trigonal Ni2FeMnGe2 (space group P-3m1, trigonal), m/n superlattice, m = 1, n = 1; PET-OMat-S (machine-learned potential); formation energy -0.2 eV/atom
Al2AsPS4Se4 (space group P2), 1 + 1 superlattice; r2SCAN+D3(BJ) (remark: doubtful: it includes the strain energy of another functional's geometry); formation energy -0.5 eV/atom
CrFeTe2 (space group Pmma), 1 + 1 superlattice; r2SCAN (remark: not the ground state; doubtful: it includes the strain energy of another functional's geometry); formation energy 0.0 eV/atom
trigonal ScBN2 (space group P3m1, trigonal); PBE (remark: doubtful: it includes the strain energy of another functional's geometry); formation energy -0.7 eV/atom
tetragonal ZrHfPb2O6 (space group P4mm, tetragonal), m/n superlattice, m = 2, n = 2; PBEsol; formation energy -2.6 eV/atom
trigonal InSc2N3 (space group P3m1, trigonal); PBE; formation energy -1.1 eV/atom
GaAlSiO (space group P3m1); MACE-MPA-0 (machine-learned potential); formation energy -0.6 eV/atom
hexagonal ScBiO3 (space group P63/mmc, hexagonal); PBE; formation energy -2.3 eV/atom
CuPt-ordered Ga2PAs; r2SCAN (remark: doubtful: it includes the strain energy of another functional's geometry); formation energy -0.5 eV/atom
A15 AuNb3; vdW-DF-cx (remark: doubtful: it includes the strain energy of another functional's geometry); formation energy -0.1 eV/atom
trigonal WNbTi2Zr2N6 (space group P3m1, trigonal), m/n superlattice, m = 2, n = 2; PBEsol; formation energy -1.5 eV/atom
rhombohedral GaAlPAs (space group R3m, rhombohedral), m/n superlattice, m = 2, n = 2; LDA (remark: doubtful: it includes the strain energy of another functional's geometry); formation energy -0.4 eV/atom
orthorhombic W2Ta2TiZr (space group Pmna, orthorhombic), m/n superlattice, m = 2, n = 2; PET-OMAD-S (machine-learned potential); formation energy 0.2 eV/atom
SnCsBrCl2 perovskite (space group P4/mmm, tetragonal); RPBE (remark: doubtful: it includes the strain energy of another functional's geometry); formation energy -1.6 eV/atom
FeZnSb2 (space group P-3m1); PBEsol; formation energy 0.0 eV/atom
hexagonal VTa2N3 (space group P-6, hexagonal); SevenNet-0 (machine-learned potential); formation energy -0.9 eV/atom
tetragonal AlCdC2Ni6 (space group P4/mmm, tetragonal), m/n superlattice, m = 1, n = 1; MACE-MPA-0 (machine-learned potential); formation energy -0.1 eV/atom
tetragonal ZnPdTiHf (space group P4mm, tetragonal), m/n superlattice, m = 1, n = 1; PBEsol; formation energy -0.4 eV/atom
tetragonal CdMgCu2Be8 (space group P-4m2, tetragonal), m/n superlattice, m = 1, n = 1; PBEsol (remark: doubtful: it includes the strain energy of another functional's geometry); formation energy 0.0 eV/atom
PbSrPI, 2D slab; rev-vdW-DF2; formation energy -1.0 eV/atom
orthorhombic SnTiZrHfO8 (space group C222, orthorhombic), m/n superlattice, m = 2, n = 2; PBE (remark: doubtful: it includes the strain energy of another functional's geometry); formation energy -2.9 eV/atom
HfTiH4 (space group P4/mmm), 1 + 1 superlattice; PBEsol; formation energy -0.6 eV/atom
orthorhombic TiZrSi2 (space group Pmc21, orthorhombic), m/n superlattice, m = 4, n = 4; PBE (remark: doubtful: it includes the strain energy of another functional's geometry); formation energy -0.8 eV/atom
hexagonal Ni6MoW (space group P-6m2, hexagonal); PBE; formation energy 0.0 eV/atom
SnPbSi2CGe3 (space group Pmm2), 1 + 1 superlattice; r2SCAN; formation energy 0.3 eV/atom
Si6GeCSn4 (space group Pmn21), 2 + 2 superlattice; PET-OMAD-S (machine-learned potential); formation energy 0.3 eV/atom
trigonal Ta2Cs2Se3S3 (space group P3m1, trigonal), m/n superlattice, m = 1, n = 1; rSCAN (remark: doubtful: it includes the strain energy of another functional's geometry); formation energy -1.3 eV/atom
ReO3-type WO3; LAK; formation energy -2.4 eV/atom; vs experimental value: formation enthalpy = -843 kJ/mol (ReO3 type)
wurtzite ZnSe; r2SCAN (remark: doubtful: it includes the strain energy of another functional's geometry); formation energy -0.8 eV/atom; vs experimental value: ZnSe (stilleite, F-43m): formation enthalpy = -163 kJ/mol
tetragonal ZnCdO2 (space group P4/mmm, tetragonal); LDA; formation energy -1.3 eV/atom
trigonal AlIn2As2Sb (space group P3m1, trigonal); PET-MAD-S 1.6 (machine-learned potential); formation energy -0.4 eV/atom
monoclinic W2Mo2S4Se3Te (space group Pm, monoclinic), m/n superlattice, m = 1, n = 1; rev-vdW-DF2; formation energy -0.7 eV/atom